B2AsSb (P3m1), -1.6% biaxial strain parallel to (0001) | GW (G0W0@PBEsol) | calculated band gap: 1.08 eV
InBSeF4 (F-43m) | SevenNet-l3i5 (machine-learned potential) | lowest optical phonon at the zone centre (negative if imaginary): -81.55 cm⁻¹
MgEu2Hg2 (P4/mbm) | PBE+U | net moment: 3.02 μB per atom
SiO2 (Ama2), -2% biaxial strain parallel to (100) | GLLB-SC | mean electron mass: 0.59 electron masses [observed: SiO2 (amorphous): electron mass 0.5 m_e (film, tunnelling effective mass, thermally grown thin oxide, Fowler-Nordheim tunnelling)]